First-principles data

| Formula | Symmetry | Functional | E(lowest collinear) − E(spin spiral) via the generalized Bloch theorem [meV per magnetic atom] |
|---|---|---|---|
| V4SbTe3 | P63/mmc, No. 194 | LDA, by the generalised Bloch theorem | 0.0 |
| YFe4Al8 | I4/mmm | LDA, by the generalised Bloch theorem | 0.0 |